Calculated properties

When VTl2LiBr6 (P-1) is calculated with r2SCAN+U+rVV10, the band centre from the valence band top (filled shells, Br 4p) is -1.84 eV.

When Tl6BrCl5 (C2/m) is calculated with r2SCAN+rVV10, the band centre from the valence band top (filled shells, Cl 3p) is -2.32 eV.

When BiNa2KCl6 (R3) is calculated with r2SCAN+rVV10, the band centre from the valence band top (filled shells, Cl 3p) is -1.33 eV.

We ran r2SCAN+rVV10 on KGe2Cl5 (I4/mcm) and found that its band centre from the valence band top (filled shells, Cl 3p) is -2.16 eV.